First-principles data

CsFeF6 in R-3 (gap: HSE06) was studied in Meep, on r2SCAN+U with the gap of HSE06, where its mask's difference in best focus between two pitches equals 9.7 nm and its contrast of the mask's dense lines equals 100 %.

Co9Ge8Sn in P-6m2, No. 187 (spin-orbit: if heavy) was studied in the bands' velocities (r2SCAN, with PBEsol's spin-orbit correction), where its plasma energy in r2SCAN, with any correction for spin-orbit coupling equals 4.87 eV.

As3Cs2NaO9 in P2_13, No. 198 (temperature: 300) was studied in Boltzmann equation in r2SCAN, where its lattice thermal conductivity in its worst direction at 300 K by the Boltzmann equation in r2SCAN equals 0.38 W/(m K), its ratio of the best direction's lattice thermal conductivity to the worst's at 300 K by the Boltzmann equation in r2SCAN equals 1.00, its mean width of the phonons, as a share of their frequency, at 300 K by the Boltzmann equation in r2SCAN equals 7.20 % and its share of the lattice thermal conductivity that is tunnelling between modes at 300 K by the Boltzmann equation in r2SCAN equals 62.00 %.

Within r2SCAN, In3Se4 in C2/m, No. 12 is found to have a bulk modulus of 27 GPa.

Within derived from AMSET without the carriers' screening of phonons (r2SCAN's bands fitted to HSE06's, with spin-orbit coupling), and from the phonons' Boltzmann equation (r2SCAN+rVV10), Au3TaTe4 in P-43m, No. 215 (temperature: 300) is found to have a peak figure of merit with holes at 300 K for the calculated lattice of 0.22.

FeKO4Pt in P-1, No. 2 was studied in r2SCAN+U, where its shear modulus equals 33 GPa and its Young's modulus equals 86 GPa.

Within r2SCAN+U, Cs2O4SrV in P2_1/m, No. 11 is found to have an energy of formation of -2.43 eV per atom.

Within Ziman's formula (on r2SCAN's electron-phonon coupling, with PBEsol's spin-orbit correction), Lu5Sn3O in P63/mcm (spin-orbit: if heavy) is found to have a rise of the phonon-limited resistivity with temperature at 300 K in r2SCAN, with any correction for spin-orbit coupling of 0.348 % per K.

the OTa8Ti2(001) surface in C2/m, No. 12 was studied in r2SCAN, where its surface energy equals 1.57 J/m².

Within HSE06, Cs2In2TeS3 in Cm is found to have a computed least direct gap of 3.04 eV.

NdVO4 in P21/c was studied in r2SCAN, where its density equals 5.37 g/cm³ and its energy above competing phases equals 32 meV/atom.

Within r2SCAN's bands fitted to HSE06's (with spin-orbit coupling), RaSr2PbTe4 in Cmmm (temperature: 600, bands: hse06, doping: 21) is found to have a band gap of the bands used, in HSE06 with spin-orbit coupling, negative for an overlap of 2.15 eV.